DFT results

| Formula | Space group | Theory | Remark | Maximum zone-center phonon frequency (no LO-TO splitting) [cm⁻¹] |
|---|---|---|---|---|
| SrSiF$_{6}$ | R$\bar{3}$m, rhombohedral | DFT (r2SCAN) | without LO-TO splitting | 727 |
| BiH$_{3}$F$_{6}$ | R3, rhombohedral | hybrid DFT (HSE06) | without LO-TO splitting | 2813 |
| Na$_{2}$TaSbO$_{6}$ | P2$_{1}$/c, monoclinic | DFT (r2SCAN) | without LO-TO splitting | 939 |
| BeB2Se4 | Pc | DFT (r2SCAN) | without LO-TO splitting | 646 |
| Lu(BF$_{4}$)F$_{2}$ | P$\bar{4}$m2, tetragonal | DFT (r2SCAN) | without LO-TO splitting | 1208 |
| K$_{3}$CuI$_{4}$ | I$\bar{4}$3m, cubic | r²SCAN+rVV10 | without LO-TO splitting | 137 |
| RbBi$_{2}$F$_{7}$ | Pmmn, orthorhombic | DFT (PBEsol) | without LO-TO splitting | 426 |
| Ag$_{2}$GeS$_{3}$ | Cmc2$_{1}$, orthorhombic | r²SCAN+rVV10 | without LO-TO splitting | 422 |
| ZrNI | I-4m2 | r²SCAN+rVV10 | without LO-TO splitting | 645 |
| BaTeF6 | Fdd2 | DFT (r2SCAN) | without LO-TO splitting | 628 |
| LuBi2O4Br | P4/mmm | r²SCAN+rVV10 | without LO-TO splitting | 559 |
| Au$_{3}$ScBr$_{6}$ | P312, trigonal | DFT (r2SCAN) | without LO-TO splitting | 229 |